Computed values

HfO₄Zr(010) surface in P2₁/m, monoclinic, 7.2 Å film by DFT-LDA => computed VBM–CBM gap 3.48 eV
AgCu(110) surface in P4/nmm, tetragonal, 5.9 Å film by r²SCAN => computed VBM–CBM gap 0.00 eV
BrGe₂P in Pmn2₁, orthorhombic, sheet, 2 layers by rev-vdW-DF2 => computed VBM–CBM gap 1.17 eV
GaAlNP in Pmn21 by SCAN (remark: doubtful: the gap is so narrow that the bands may be crossed or inverted) => computed VBM–CBM gap 0.05 eV